DFT results

When Mo4AsP7 (space group P1) is calculated with LDA (remark: doubtful: it includes the strain energy of another functional's geometry), the energy of mixing from MoP2 and MoAs2 in the Cmc21 structure is -1.119 meV/atom.